monoclinic HfO2 [P21/c], Zr atom occupying a Hf lattice site adjacent to a Ca atom occupying a Hf lattice site (Zr_Hf–Ca_Hf), charge -1, spin 1/2, about C1 symmetry, nucleus: Hf with 7 O at 1.97 to 2.27 Å, 2.12 Å from the atom with the most spin
functional: r2SCAN on HSE06 geometries
remark: this charge is never the stable one
Voronoi spin population of the atom: -0.011 electrons

lanthanum oxide (La2O3) [P-3m1], A-type structure, uniaxial tension along [2-1-10], all other stress components relaxed
functional: r2SCAN
remark: past the first instability in r2SCAN
true axial stress σt under 22.5% tensile strain: 15.2 GPa
true axial stress σt under 25% tensile strain: 15.9 GPa
true axial stress σt under 27.5% tensile strain: 15.5 GPa

indium gallium oxide (amorphous, 1 In per 2 Ga), O atom (bonded to 2 In and 1 Ga; 3.81 Å from the defect) at interstitial H (charge -1; as a hydroxyl; nearest metals Ga at 2.5 Å, In at 2.7 Å, Ga at 2.8 Å, Ga at 3.0 Å and In at 3.1 Å)
functional: LAK on r2SCAN geometries
remark: such values missed their lab check; a learned potential made the glass; metals trap two of the electrons, and in HSE06 such forms are almost never as stable as charge +1
electric quadrupole coupling constant C_Q of the O-17 nucleus: 4.99 MHz

first transition state in the aqueous cleavage of the Si-B bond of SiF3-BH3⁻ (a cluster model of boron-doped silicon) by water, 3 further explicit waters, in pure water, associative path; at this point: Si-O forms and 2 H transfers
functional: B3LYP-D4/C-PCM
Si–B distance to the leaving group: 2.008 Å
modulus of the imaginary frequency ωi: 370 1/cm
silicon–oxygen separation along the forming bond: 1.834 Å
angle θ between the incipient bond and the bond to the leaving group (LG): 96 degrees